rhombohedral ordered Mg₀.₅Hg₀.₅S (R3m, #160) by PBEsol+D3(BJ) (remark: without LO-TO splitting) → maximum zone-center phonon frequency (no LO-TO splitting) 356 1/cm
Al6As5Sb (P-4m2) by GFN1-xTB (tight binding) (remark: without LO-TO splitting) → maximum zone-center phonon frequency (no LO-TO splitting) 390 1/cm
rhombohedral Hg₂Zn₃S₂Se₃ (R3m, #160), on the lattice of Cd2Zn3S2Se3 by PBEsol (remark: without LO-TO splitting) → maximum zone-center phonon frequency (no LO-TO splitting) 323 1/cm
tetragonal Ag₂YGaSe₄ (I-4, #82) by PBE0 (remark: without LO-TO splitting) → maximum zone-center phonon frequency (no LO-TO splitting) 237 1/cm
tetragonal MgCu₂SnTe₄ (I-4, #82) by PBEsol (remark: without LO-TO splitting) → maximum zone-center phonon frequency (no LO-TO splitting) 254 1/cm
α-GeTe, -1% uniaxial strain along [1-100] by PBEsol (remark: without LO-TO splitting) → maximum zone-center phonon frequency (no LO-TO splitting) 123 1/cm [observed: unstrained GeTe (rhombohedral, R3m): highest zone-centre phonon 140 cm⁻¹ (A1 mode, Raman)]
rhombohedral CaYSe₂ (R-3m, #166) by SevenNet-l3i5 (machine-learned potential) (remark: without LO-TO splitting) → maximum zone-center phonon frequency (no LO-TO splitting) 193 1/cm
tetragonal NaCd₂AlS₄ (I-42m, #121), on the lattice of NaMg2AlS4 by MACE-MPA-0 (machine-learned potential) (remark: without LO-TO splitting) → maximum zone-center phonon frequency (no LO-TO splitting) 457 1/cm
monoclinic Sc₂Te₃ (C2/c, #15), at 6 GPa by PET-OMAD-S (machine-learned potential) (remark: without LO-TO splitting) → maximum zone-center phonon frequency (no LO-TO splitting) 279 1/cm
Cu6Te3Se (R3) by MACE-MPA-0 (machine-learned potential) (remark: without LO-TO splitting) → maximum zone-center phonon frequency (no LO-TO splitting) 190 1/cm
cubic HfRu₃B (Pm-3m, #221) by HSE06 (remark: without LO-TO splitting) → maximum zone-center phonon frequency (no LO-TO splitting) 655 1/cm
Cd8SeTe7 (P-4m2) by PBEsol (remark: without LO-TO splitting) → maximum zone-center phonon frequency (no LO-TO splitting) 169 1/cm
tetragonal K₂O (P4₂/mnm, #136) by r2SCAN (remark: without LO-TO splitting) → maximum zone-center phonon frequency (no LO-TO splitting) 277 1/cm
B5N4P (Imm2) by PBEsol (remark: without LO-TO splitting) → maximum zone-center phonon frequency (no LO-TO splitting) 1116 1/cm
tetragonal YTiAl (P4/nmm, #129) by PBEsol (remark: without LO-TO splitting) → maximum zone-center phonon frequency (no LO-TO splitting) 287 1/cm
MoIr3 (P63/mmc), +0.75% biaxial strain in the (0001) plane by HSE06 (remark: without LO-TO splitting) → maximum zone-center phonon frequency (no LO-TO splitting) 216 1/cm